Calculated properties

PbAs2S4 (Pnma), +1.5% biaxial strain in the (010) plane by PBEsol0 -> calculated band gap 2.1 eV
manganese nickel gold antimonide Mn2NiAuSb2 (R3m) by revPBE (remark: doubtful: it includes the strain energy of another functional's geometry) -> energy of formation -0.1 eV/atom
In2GaAlO6 (R3) by PBEsol -> lowest optical phonon at the zone centre (negative if imaginary) 138.1 cm⁻¹, mean electronic relative permittivity 4.431, long-wavelength refractive index (mean over directions) 2.105, birefringence (extraordinary less ordinary index) -0.007
Sn2Ge5C (R3m) by PET-OMat-S (machine-learned potential) -> shear modulus (Hill average) 37.00 GPa, Young's modulus (Hill average) 91.73 GPa, elastic constant C11 107.8 GPa, elastic constant C12 33.64 GPa, elastic constant C13 28.28 GPa, elastic constant C33 133.6 GPa
yttrium scandium indium nitride YSc2In2N5 (Imm2) by PBEsol (remark: doubtful) -> hole mass (harmonic mean over directions) 0.368 m_e
zirconium sulfide ZrS2 (I4_1/amd) by PBEsol -> density 3.742 g/cm³, mean distance to the nearest neighbour 2.528 Å, lattice constant a 5.047 Å, lattice constant c 10.82 Å, shortest distance from Zr to another atom 2.528 Å; vs observed: ZrS2 (C6 (CdI2 type), P-3m1): density = 3.87 g/cm³ (298 K)
ordered Si3.5Ge1.5C2 (Imm2) by LAK -> density of states within about 0.4 eV of the Fermi level 0.148 states/eV per atom
27R-SiC, -1.2% biaxial strain in the (0001) plane by GFN1-xTB (tight binding) -> mean electron mass 0.56 m_e; vs observed: unstrained SiC (phase not stated): electron mass = 0.6 m_e